ωB97M-V//ωB97X-D3(BJ) predicts that the gas-phase abstraction Pt(CH3)3Cp + CH3 → Pt(CH2)(CH3)2Cp + CH4 has a Eckart tunneling factor at the highest transition state (100 °C) of 12, a Eckart tunneling factor at the highest transition state (200 °C) of 4.2, a Eckart tunneling factor at the highest transition state (300 °C) of 2.6 and a Eckart tunneling factor at the highest transition state (400 °C) of 2.
ωB97M-V//ωB97X-D3(BJ) gives the gas-phase conversion of Ga(C2H5)2I to Ga(C2H5)I2 via protonolysis by HI with release of C2H6 a Eckart tunneling factor at the highest transition state (100 °C) of 1.7, a Eckart tunneling factor at the highest transition state (200 °C) of 1.4, a Eckart tunneling factor at the highest transition state (300 °C) of 1.3 and a Eckart tunneling factor at the highest transition state (400 °C) of 1.2.
ωB97M-V//ωB97X-D3(BJ) gives the gas-phase abstraction Ru(cymene)(tmm) + F → Ru(cyclo[C(CH(CH3)2)CHCHC(CH2)CHCH])(tmm) + HF (cymene: p-cymene, tmm: trimethylenemethane) a Eckart tunneling factor at the highest transition state (100 °C) of 1, a Eckart tunneling factor at the highest transition state (200 °C) of 1, a Eckart tunneling factor at the highest transition state (300 °C) of 1 and a Eckart tunneling factor at the highest transition state (400 °C) of 1.
ωB97M-V//ωB97X-D3(BJ) gives the gas-phase reaction HfCpCl3 + Si(NH2)(OSiH3)3 → Hf(NHSi(OSiH3)3)CpCl2 + HCl (second reactant: a molecular model of an amino group on oxide; surface modeled: silicon oxynitride) (remark: another of the model's groups binds in the highest saddle, which may lie too low) a Eckart tunneling factor at the highest transition state (100 °C) of 1, a Eckart tunneling factor at the highest transition state (200 °C) of 1, a Eckart tunneling factor at the highest transition state (300 °C) of 1 and a Eckart tunneling factor at the highest transition state (400 °C) of 1.
ωB97M-V//ωB97X-D3(BJ) predicts that the vapor-phase conversion of NbH2F3 and SiH4 into NbH3F2 and SiH3F by exchange of ligands has a Eckart tunneling factor at the highest transition state (100 °C) of 1, a Eckart tunneling factor at the highest transition state (200 °C) of 1, a Eckart tunneling factor at the highest transition state (300 °C) of 1 and a Eckart tunneling factor at the highest transition state (400 °C) of 1.
ωB97M-V//ωB97X-D3(BJ) gives the gas-phase protolysis TaCl5 + CH3SH → Ta(CH3S)Cl4 + HCl a Eckart tunneling factor at the highest transition state (100 °C) of 1.1, a Eckart tunneling factor at the highest transition state (200 °C) of 1, a Eckart tunneling factor at the highest transition state (300 °C) of 1 and a Eckart tunneling factor at the highest transition state (400 °C) of 1.
ωB97M-V//ωB97X-D3(BJ) gives the gas-phase oxidative addition CoCl2 + H2O → CoH(OH)Cl2 a Eckart tunneling factor at the highest transition state (100 °C, doublet path) of 1.6, a Eckart tunneling factor at the highest transition state (200 °C, doublet path) of 1.3, a Eckart tunneling factor at the highest transition state (300 °C, doublet path) of 1.2 and a Eckart tunneling factor at the highest transition state (400 °C, doublet path) of 1.2.
ωB97M-V//ωB97X-D3(BJ) gives the gas-phase abstraction Rh(EtCp)(chd) + Br → Rh(cyclo[CH2CHCHCHCHCH])(EtCp) + HBr (chd: 1,3-cyclohexadiene) a Eckart tunneling factor at the highest transition state (100 °C) of 1, a Eckart tunneling factor at the highest transition state (200 °C) of 1, a Eckart tunneling factor at the highest transition state (300 °C) of 1 and a Eckart tunneling factor at the highest transition state (400 °C) of 1.